{"formula": "adsorbate-free Rh(111)", "case": "N atom (in C6H18HfN3; bonded to 2 C and Hf) of the adsorbed product of the step Hf(NMe2)4 → Hf(NMe2)3* + NMe2*, coverage 1.01 per nm²", "xc": "PBEsol ΔSCF on r²SCAN+rVV10 geometries", "remark": "its lab check passed, but had no case like this; the product may have lower forms; the hole is probably overscreened in this small cell", "core-level N 1s binding energy (from the Fermi level, calibrated to one measured line) [eV]": 398.09}
{"formula": "amorphous HfO₂ surface at a coverage of 6.7 OH per nm²", "case": "surface Hf atom (bonded to 6 O, and to O of the adsorbate; 3.2 Å below the adsorbate-free surface's top heavy atom) beside reacted HCOOH (split into CHO2 (on Hf) and H (on O)), coverage 0.84 per nm²", "xc": "r²SCAN ΔSCF on r²SCAN+rVV10 geometries", "remark": "its lab check passed, but had no case like this; one small patch, and a learned potential made the glass; its calibration, in a metal, may not carry over; other products may be lower; less sure for a transition metal in a compound", "core-level Hf 4f7/2 binding energy (from the vacuum level of the adsorbate-free surface, calibrated to one measured line) [eV]": 20.73}
{"formula": "Y-doped tetragonal (P42/nmc) ZrO₂ with Y on 6.25% of cation sites and compensating vacancies on 1.56% of O sites", "case": "clamped to the polar phase's (001) plane at -3% biaxial strain, in its own lowest orientation, one quasi-random Zr30Y2O63 cell", "xc": "DFT-r2SCAN", "remark": "not checked against measurements", "shortest edge of the pseudocubic cell [Å]": 4.935, "middle edge of the pseudocubic cell [Å]": 5.137, "longest edge of the pseudocubic cell [Å]": 5.253}
{"formula": "reaction SiH3CH3* → CH3* + SiH3* on Si-terminated IrSi(011) (axes b < a < c) precovered with 3.2 (Cp) per nm²", "case": "1.57 nm² cell", "xc": "harmonic transition-state theory on RPBE//rev-vdW-DF2", "remark": "only an estimate, as no saddle converged; the reactant is unbound in this method, so this means little", "log10 of the forward rate constant in s⁻¹ (200 °C)": -21.9, "log10 of the forward rate constant in s⁻¹ (300 °C)": -16.1, "log10 of the forward rate constant in s⁻¹ (400 °C)": -12.1}
{"formula": "hydrogenated amorphous silicon carbon nitride (SiCN:H) with 39 at.% H (model composition Si₃₆N₂₂C₂₈H₅₄)", "case": "reaction Si-N + HCl → Si-Cl + H-N of one molecule with one Si-N bond, at one 1.77 Å bond picked as typical, with the attacked Si bonded to 3 N and 1 C, and the leaving N to 3 Si at angles of 118° and 122° to the bond", "xc": "transition-state theory on r²SCAN+rVV10", "remark": "not checked against measurements; the glass is a bond-switching model; may be several orders of magnitude too high; the highest of 2 saddles; the molecule is no longer intact at the start; rough, as the saddle's unstable mode wasn't resolved; no tunnelling or back reaction", "log10 of the rate constant in s⁻¹ (once the molecule is beside the bond, 25 °C)": -1.3}
{"formula": "beta-Ga₂O₃", "case": "Niᵢ center, in the lowest form on its migration path", "xc": "DFT-r2SCAN", "remark": "a rival form or path lies close; the supercell may bias an open shell's anisotropy; not checked against measurements", "lowest principal value of the elastic dipole (positive if it expands the crystal) (charge +2, Fermi level at the valence band top) [eV]": 11.8, "middle principal value of the elastic dipole (positive if it expands the crystal) (charge +2, Fermi level at the valence band top) [eV]": 18.6, "highest principal value of the elastic dipole (positive if it expands the crystal) (charge +2, Fermi level at the valence band top) [eV]": 19.5}
{"formula": "clean TiN(100) surface", "case": "ordered monolayer of the phosphonic acid C8H19O3P (R-PO(OH)2 → RPO3H* + ½ H2, R = octyl), 3.74 molecules per nm², 1 per cell", "xc": "r²SCAN+rVV10 on rev-vdW-DF2 geometries", "remark": "this kind of calculation missed its lab check; such changes were mostly too negative", "change in work function on coating [eV]": 0.53}
{"formula": "interstitial Al atom in a-SiOₓ (x = 1.75)", "case": "charge +1, mean over cells", "xc": "PBEsol on r²SCAN geometries", "remark": "not checked against measurements; the glass is a bond-switching model", "barrier to migrate 10 Å from its lowest site [eV]": 1.90}
{"formula": "gas-phase protolytic ligand exchange between MoCl₅ and (CH₃)₂NNH₂ forming Mo(CH₃N(CH₃)NH)Cl₄ and HCl", "xc": "ωB97M-V//ωB97X-D3(BJ)", "remark": "this method missed its lab check on activation energies", "activation enthalpy at 298 K (from separated reactants, doublet path) [kJ/mol]": -50.6}
{"formula": "gas-phase reaction TaF4(NHtBu) → TaF4(NH2) + Me2C=CH2", "xc": "r²SCAN-D4//PBE0-D3(BJ)", "remark": "not checked against measurements", "reaction enthalpy at 298 K [kJ/mol]": 63.4}
{"formula": "4H-SiC", "sg": "P63mc", "case": "As on Si's site next to interstitial C, 4H polytype, charge 0, spin 1/2, on the hexagonal site of Si, about Cs symmetry, nucleus: C with 1 C at 1.40 Å, 1 As at 1.77 Å and 3 Si at 1.98 to 2.22 Å, part of the defect and with the most spin", "xc": "PBEsol on HSE06 geometries", "isotropic ¹³C hyperfine coupling a [MHz]": 29.0, "axial ¹³C hyperfine coupling b (A∥ = a + 2b) [MHz]": 39.1, "net spin on the atom (in its Voronoi cell) [electrons]": 0.423}
{"formula": "dissociation of adsorbed Ru(acac)3 into adsorbed Ru(CH₃C(O)CHC(CH₂)O)(acac)2 and adsorbed H on Ru(101̄5)", "case": "acac: acetylacetonate", "xc": "r²SCAN+rVV10//rev-vdW-DF2", "remark": "the same calculation in rev-vdW-DF2 missed its lab check", "activation barrier from the adsorbed reactant [eV]": 0.45, "energy of the transition state relative to the gas-phase reactant [eV]": -5.98}
{"formula": "the reaction HCO* → CO* + H* on Mo(111)", "xc": "rev-vdW-DF2", "remark": "not checked against measurements", "reaction energy (each species adsorbed separately) [eV]": -0.59}
{"formula": "Mo((CH₃)₃CN)(NH₂)* → Mo(NH₂)* + (CH₃)₃CN* on the Mo/N-terminated β-Mo₂N(001) surface", "xc": "r²SCAN+rVV10//rev-vdW-DF2", "remark": "this method puts whole depositions too far uphill; the program warned about an electronic state", "reaction energy (each species adsorbed separately) [eV]": 1.14}
{"formula": "Si(111), with one H on each top Si atom, then modified (added H: 3.5 per nm²)", "case": "recoil ejection of SiH2 from the surface, kick along the outward normal to the group SiH2 as a whole, which has 2 Si-Si bonds to the surface and whose Si lies 0.94 Å below the highest atom, 1.15 nm² cell at 0 K", "xc": "r²SCAN molecular dynamics", "remark": "not checked against measurements", "outward kinetic energy left to the SiH2 once it has escaped (estimated after a recoil of 6.554 eV) [eV]": 0.26, "outward kinetic energy left to the SiH2 once it has escaped (estimated after a recoil of 7.259 eV) [eV]": 1.14}
{"formula": "CH₃F(ads) on Pt(111)", "xc": "rev-vdW-DF2", "remark": "this method missed its lab check", "adsorption energy (negative if bound) [eV]": -0.22, "formation energy (against CH4(g), HF(g) and H2(g)) [eV]": 0.89}
{"formula": "orthorhombic LaRhZn", "sg": "Pnma, #62", "case": "r2SCAN structure, axes b < a < c", "xc": "PBEsol + Boltzmann transport with a constant relaxation time", "remark": "the same calculation in r2SCAN missed its lab check on Hall coefficients for a constant mean free path; a component's sign depends on the scattering that is assumed; so anisotropic that a polycrystal's value can lie far from the mean", "ordinary weak-field Hall coefficient at 295 K (negative if electron-like) (field along a) [×10⁻¹⁰ m³/C]": -6.65, "ordinary weak-field Hall coefficient at 295 K (negative if electron-like) (field along b) [×10⁻¹⁰ m³/C]": -5.02, "ordinary weak-field Hall coefficient at 295 K (negative if electron-like) (field along c) [×10⁻¹⁰ m³/C]": 0.643, "ordinary weak-field Hall coefficient at 295 K (negative if electron-like) (averaged over directions) [×10⁻¹⁰ m³/C]": -3.67}
{"formula": "adsorbate-free Cu(111)", "case": "surface Cu atom (bonded to 9 Cu, and to S of the adsorbate; 0.1 Å above the adsorbate-free surface's top heavy atom; one of 2 alike) beside the adsorbed product of the step EtSH → SEt* + H* (EtSH dissociates at a bond to H), coverage 1.14 per nm²", "xc": "r²SCAN on r²SCAN+rVV10 geometries", "remark": "the product may have lower forms", "Bader charge of Cu (ground state) [e]": 0.11, "Bader charge of Cu (with the core hole, counting its charge) [e]": 0.61}
{"formula": "a-SiO₂ with a surface OH coverage of 4.1 per nm²", "case": "reaction Mo(CO)6 → Mo(CO)5* + CO at a full inhibitor layer of trimethoxy(phenyl)silane (bound by SiPh(OMe)3 + H* → SiC8H11O2* + CH4O; 2.1 per nm²), 1.45 nm² cell", "xc": "rev-vdW-DF2//r²SCAN+rVV10", "remark": "not checked against measurements; one patch of a glass that a learned potential made; the slab has a lower form", "reaction energy (from the separated reactants to the adsorbed products) [eV]": 1.53, "reaction energy (from the separated reactants to the separated products) [eV]": 0.92}
{"formula": "C diffusion toward the bulk at the Pd(100) surface", "case": "1.6 C atoms/nm², from its most stable site up to 2.15 Å deep to that 2.15 to 4.3 Å deep", "xc": "BEEF-vdW + harmonic transition-state theory on rescaled rev-vdW-DF2 geometries and vibrations", "log10 of the rate constant in s⁻¹ (200 °C)": 0.3, "log10 of the rate constant in s⁻¹ (300 °C)": 2.5, "log10 of the rate constant in s⁻¹ (400 °C)": 4.1}
{"formula": "amorphous In-Ga-O with In:Ga = 1:5", "case": "Ga atom (bonded to 5 O at 1.85 to 2.07 Å) (the higher in coupling of 2 such), defect-free, quenched sample 1", "xc": "LAK on r²SCAN geometries", "remark": "such values missed their lab check; a learned potential made the glass", "quadrupole coupling C_Q of ⁷¹Ga [MHz]": -21.6}
{"formula": "AlH3(NMe3) adsorbed on bare NiAl(110)", "case": "coverage 1.08 per nm², intact", "xc": "r²SCAN+rVV10", "net Bader charge on the adsorbate [e]": 0.46, "work function change on adsorption [eV]": -1.85}
{"formula": "the gas-phase dissociative ionization e⁻ + WO2(NMe2) → WO(NMe2) + O⁺ + 2 e⁻", "xc": "r²SCAN-D4//ωB97X-D3(BJ)", "remark": "not checked against measurements", "thermochemical threshold energy at 0 K [eV]": 21.40}
{"formula": "wurtzite AlN", "sg": "P6₃mc, #186", "case": "Be_Al center, charge -1, no free-carrier scattering, 1e20 defects/cm³, averaged over directions", "xc": "HSE06 (partly with r²SCAN force constants) + T-matrix and Boltzmann transport", "remark": "the same calculation in r2SCAN missed its lab check on dopants that give free carriers; the defect's scattering is probably a little low", "lattice thermal conductivity at 300 K (with only the defect's force-constant change) [W/(m K)]": 251}